Calculated properties

[harmonic transition-state theory on r2SCAN+rVV10//rev-vdW-DF2] surface step Al(CH₃)₂ClF* → Al(CH₃)ClF* + CH₃* on Al-terminated ZrAl₃(110) with the D0₂₃ structure (remark: the same calculation in rev-vdW-DF2 missed its lab check on barriers): log10 k_fwd (s⁻¹) at 200 °C = 1.9, log10 k_fwd (s⁻¹) at 300 °C = 3.6, log10 k_fwd (s⁻¹) at 400 °C = 4.7, log10 of the reverse rate coefficient in s⁻¹ per surface site at 300 °C, for unit coverages of the reacting species = 1.6
[harmonic transition-state theory on optB88-vdW//rev-vdW-DF2] dissociation of adsorbed HCOOH into adsorbed COOH and H on the Ir(211) surface precovered with 1.6 MeCp ligands per nm², supercell area of 1.82 nm² (remark: the same calculation in rev-vdW-DF2 missed its lab check on clean surfaces' barriers): log10 k_fwd (s⁻¹) at 200 °C = 10.8, log10 k_fwd (s⁻¹) at 300 °C = 11.1, log10 k_fwd (s⁻¹) at 400 °C = 11.3, log10 of the reverse rate coefficient in s⁻¹ per surface site at 300 °C, for unit coverages of the reacting species = 2.2
[harmonic transition-state theory on RPBE//rev-vdW-DF2] SiCl₃OH* → SiCl₃* + OH* on tetragonal WSi₂(112) (Si-terminated) with 12.9 O/nm² preadsorbed, supercell area of 1.24 nm² (remark: the surface itself rearranges; it may split as it lands; may include a further rebuilding of the surface; only an estimate, as no saddle converged): log10 k_fwd (s⁻¹) at 200 °C = -5.6, log10 k_fwd (s⁻¹) at 300 °C = -2.2, log10 k_fwd (s⁻¹) at 400 °C = 0.2
[harmonic transition-state theory on RPBE//rev-vdW-DF2] reaction Ru(dmbd)(CO)3* → Ru(dmbd)(CO)2* + CO* on Ru(10-15), dmbd: 2,3-dimethylbutadiene (remark: an earlier saddle may be higher; it probably has a faster way to split): log10 k_fwd (s⁻¹) at 200 °C = 10.0, log10 k_fwd (s⁻¹) at 300 °C = 10.4, log10 k_fwd (s⁻¹) at 400 °C = 10.6, log10 of the reactive sticking probability at 300 °C = 0.0
[harmonic transition-state theory on RPBE//rev-vdW-DF2] the reaction Ni(iPr-dad)2* → Ni(CH3CH(CH3)NCHCHNC(CH3)CH3)(iPr-dad)* + H* on Ni/Si-terminated NiSi(111) precovered with 3.9 CH3 per nm², 1.54 nm² cell, iPr-dad: 1,4-diisopropyl-1,4-diazabutadiene (remark: may be too fast, as any rise to the separated fragments isn't counted; the reactant is unbound in this method, so this means little): log10 k_fwd (s⁻¹) at 200 °C = -3.3, log10 k_fwd (s⁻¹) at 300 °C = -0.7, log10 k_fwd (s⁻¹) at 400 °C = 1.1
[harmonic transition-state theory on rev-vdW-DF2] the reaction NiCp(NO)* → Ni(cyclo[CCHCHCHCH])(NO)* + H* on Al/Ni-terminated NiAl(110) precovered with 3.0 (Cp) per nm², 1.64 nm² cell (remark: this method missed its lab check on clean surfaces' barriers; may be too fast, as any rise to the separated fragments isn't counted): log10 k_fwd (s⁻¹) at 200 °C = -4.6, log10 k_fwd (s⁻¹) at 300 °C = -1.5, log10 k_fwd (s⁻¹) at 400 °C = 0.7
[harmonic transition-state theory on RPBE//rev-vdW-DF2] reaction Rh(acac)(cod)* → Rh(cyclo[CCH2CH2CHCHCH2CH2CH])(acac)* + H* on Rh(211) precovered with 7.9 O per nm², 1.78 nm² cell, acac: acetylacetonate, cod: 1,5-cyclooctadiene (remark: the surface itself rearranges; may be too fast, as any rise to the separated fragments isn't counted; the reactant is unbound in this method, so this means little): log10 k_fwd (s⁻¹) at 200 °C = -1.2, log10 k_fwd (s⁻¹) at 300 °C = 1.2, log10 k_fwd (s⁻¹) at 400 °C = 2.9
[harmonic transition-state theory on RPBE//rev-vdW-DF2] reaction Al(Me-amd)* → Al* + Me-amd* on Al/Cu-terminated η2-CuAl(001) (axes b < c < a), Me-amd: N,N'-dimethylacetamidinate (remark: the barrier may be far too high, as the path may not begin at the reactant's lowest pose; DFT didn't follow the whole path): log10 k_fwd (s⁻¹) at 200 °C = 10.6, log10 k_fwd (s⁻¹) at 300 °C = 11.2, log10 k_fwd (s⁻¹) at 400 °C = 11.6, log10 of the reverse rate coefficient in s⁻¹ per surface site at 300 °C, for unit coverages of the reacting species = 2.9
[harmonic transition-state theory on RPBE//rev-vdW-DF2] reaction Cu(dmap)2* → Cu(CH3N(CH2)CH2CH(CH3)O)(dmap)* + H* on Al/Cu-terminated θ-CuAl2(101), dmap: 1-dimethylamino-2-propoxide (remark: a bond is so stretched that an adsorbate may be little more than its pieces; it probably has a faster way to split): log10 k_fwd (s⁻¹) at 200 °C = -12.0, log10 k_fwd (s⁻¹) at 300 °C = -7.8, log10 k_fwd (s⁻¹) at 400 °C = -4.8
[harmonic transition-state theory on r2SCAN+rVV10//rev-vdW-DF2] CHCHCC* → CHCC* + CH* on Si/Ti-terminated Ti₅Si₃(0001) (remark: the same calculation in rev-vdW-DF2 missed its lab check on barriers; run without spin, with rev-vdW-DF2's change with spin added; the program warned about an electronic state; a much lower path may exist): log10 k_fwd (s⁻¹) at 200 °C = -3.5, log10 k_fwd (s⁻¹) at 300 °C = -0.6, log10 k_fwd (s⁻¹) at 400 °C = 1.4, log10 of the reverse rate coefficient in s⁻¹ per surface site at 300 °C, for unit coverages of the reacting species = -9.6
[harmonic transition-state theory on rev-vdW-DF2] elementary step SiH₄(ad) → SiH₃(ad) + H(ad) on acac-modified Mo(321) (ligand density 1.8 nm⁻²), 1.67 nm² cell, acac: acetylacetonate (remark: this method missed its lab check on clean surfaces' barriers; an adsorbed state may be short-lived; it may split as it lands; the layer has a lower arrangement that the search missed): log10 k_fwd (s⁻¹) at 200 °C = 12.5, log10 k_fwd (s⁻¹) at 300 °C = 12.6, log10 k_fwd (s⁻¹) at 400 °C = 12.7
[harmonic transition-state theory on rev-vdW-DF2] reaction SiCH3* + H* → CH4* + Si* on Mo/Si-terminated tetragonal MoSi2(110) (remark: this method missed its lab check on barriers): log10 of the forward rate constant in site⁻¹ s⁻¹ at 200 °C and unit coverages = -11.3, log10 of the forward rate constant in site⁻¹ s⁻¹ at 300 °C and unit coverages = -7.1, log10 of the forward rate constant in site⁻¹ s⁻¹ at 400 °C and unit coverages = -4.2, log10 of the reverse rate coefficient in s⁻¹ per surface site at 300 °C, for unit coverages of the reacting species = -6.4
[harmonic transition-state theory on r2SCAN+rVV10//rev-vdW-DF2] reaction SiCl₄* → SiCl₃* + Cl* on Si-terminated CoSi₂(111) precovered with 3.6 CO per nm², supercell area of 1.12 nm² (remark: the same calculation in rev-vdW-DF2 missed its lab check on clean surfaces' barriers; may be too fast, as any rise to the separated fragments isn't counted): log10 k_fwd (s⁻¹) at 200 °C = -2.5, log10 k_fwd (s⁻¹) at 300 °C = 0.2, log10 k_fwd (s⁻¹) at 400 °C = 2.0, log10 of the reactive sticking probability at 300 °C, assuming no blocking by the layer = -11.6
[harmonic transition-state theory on RPBE//rev-vdW-DF2] Hf(HCl)NCl* → HfNCl* + HCl* on Hf/N-terminated HfN(100) (remark: freeing the products takes more than this barrier; a reactant or product has no intact minimum): log10 k_fwd (s⁻¹) at 200 °C = 11.0, log10 k_fwd (s⁻¹) at 300 °C = 11.4, log10 k_fwd (s⁻¹) at 400 °C = 11.6
[harmonic transition-state theory on r2SCAN+rVV10//rev-vdW-DF2] the reaction ScCp2* → Sc(cyclo[CCHCHCHCH])(Cp)* + H* on Sc/Si-terminated ScSi(010) (axes c < a < b) (remark: the same calculation in rev-vdW-DF2 missed its lab check on barriers): log10 k_fwd (s⁻¹) at 200 °C = 6.8, log10 k_fwd (s⁻¹) at 300 °C = 7.9, log10 k_fwd (s⁻¹) at 400 °C = 8.7, log10 of the reverse rate coefficient in s⁻¹ per surface site at 300 °C, for unit coverages of the reacting species = 4.0
[harmonic transition-state theory on RPBE//rev-vdW-DF2] SiCl₂F₂* dissociation to SiCl₂F* + F* over Si-terminated HfSi(210) (lattice constants b < c < a) (remark: DFT didn't follow the whole path; the reactant is unbound in this method, so this means little): log10 k_fwd (s⁻¹) at 200 °C = 7.6, log10 k_fwd (s⁻¹) at 300 °C = 8.4, log10 k_fwd (s⁻¹) at 400 °C = 9.0
[harmonic transition-state theory on r2SCAN+rVV10//rev-vdW-DF2] surface reaction Al(Me-amd)(CH₃)* ⟶ Al(Me-amd)* + CH₃* on a Cu(111) slab, Me-amd: N,N'-dimethylacetamidinate (remark: the same calculation in rev-vdW-DF2 missed its lab check on barriers): log10 k_fwd (s⁻¹) at 200 °C = 3.7, log10 k_fwd (s⁻¹) at 300 °C = 5.3, log10 k_fwd (s⁻¹) at 400 °C = 6.4, log10 of the reverse rate coefficient in s⁻¹ per surface site at 300 °C, for unit coverages of the reacting species = 9.9
[harmonic transition-state theory on RPBE//rev-vdW-DF2] the reaction RuF5* + H* → RuF4* + HF* on Al-terminated RuAl(100) precovered with 14.9 H per nm², 1.07 nm² cell (remark: the layer rearranges into a higher form than its reference, and a lower one may exist; only an estimate, as no saddle converged; may be too fast, as any rise to the separated fragments isn't counted): log10 of the forward rate constant in site⁻¹ s⁻¹ at 200 °C and unit coverages = -14.1, log10 of the forward rate constant in site⁻¹ s⁻¹ at 300 °C and unit coverages = -9.3, log10 of the forward rate constant in site⁻¹ s⁻¹ at 400 °C and unit coverages = -5.9
[harmonic transition-state theory on rev-vdW-DF2] the reaction AlHF2* → AlF2* + H* on Al-terminated Ni2Al3(10-11) (remark: this method missed its lab check on barriers): log10 k_fwd (s⁻¹) at 200 °C = 8.3, log10 k_fwd (s⁻¹) at 300 °C = 9.2, log10 k_fwd (s⁻¹) at 400 °C = 9.8, log10 of the reverse rate coefficient in s⁻¹ per surface site at 300 °C, for unit coverages of the reacting species = 10.8, log10 of the reactive sticking probability at 300 °C = 0.0
[harmonic transition-state theory on r2SCAN+rVV10//rev-vdW-DF2] dissociation of HCN* into CN* and H* on the Si-terminated Mo₃Si(110) surface precovered with 17.7 Si atoms/nm², supercell area of 1.35 nm² (remark: the same calculation in rev-vdW-DF2 missed its lab check on clean surfaces' barriers; the surface itself rearranges; the search may have missed a lower arrangement of the layer; the saddle is mainly another motion than the bond's breaking): log10 k_fwd (s⁻¹) at 200 °C = -0.1, log10 k_fwd (s⁻¹) at 300 °C = 2.6, log10 k_fwd (s⁻¹) at 400 °C = 4.4, log10 of the reactive sticking probability at 300 °C = -1.8
[harmonic transition-state theory on RPBE//rev-vdW-DF2] reaction Si2Cl6* → 2 SiCl3* on Si-terminated C54-TiSi2(111) precovered with 3.3 (Cp) per nm², supercell area of 1.82 nm² (remark: only an estimate, as no saddle converged; may be too fast, as any rise to the separated fragments isn't counted; the reactant is unbound in this method, so this means little): log10 k_fwd (s⁻¹) at 200 °C = -11.4, log10 k_fwd (s⁻¹) at 300 °C = -6.8, log10 k_fwd (s⁻¹) at 400 °C = -3.6
[harmonic transition-state theory on RPBE//rev-vdW-DF2] NH₂NH* → NH₂N* + H* on Pt(111): log10 k_fwd (s⁻¹) at 200 °C = 1.4, log10 k_fwd (s⁻¹) at 300 °C = 3.5, log10 k_fwd (s⁻¹) at 400 °C = 5.0, log10 of the reverse rate coefficient in s⁻¹ per surface site at 300 °C, for unit coverages of the reacting species = 1.0
[harmonic transition-state theory on r2SCAN+rVV10//rev-vdW-DF2] reaction TaBr₅* → TaBr₄* + Br* on Si-terminated TaSi₂(101̄2) precovered with 3.9 N(CH₃)₂ per nm², supercell area of 1.53 nm² (remark: the same calculation in rev-vdW-DF2 missed its lab check on clean surfaces' barriers; it may split as it lands; the surface itself rearranges; may be too fast, as any rise to the separated fragments isn't counted): log10 k_fwd (s⁻¹) at 200 °C = 8.6, log10 k_fwd (s⁻¹) at 300 °C = 9.3, log10 k_fwd (s⁻¹) at 400 °C = 9.8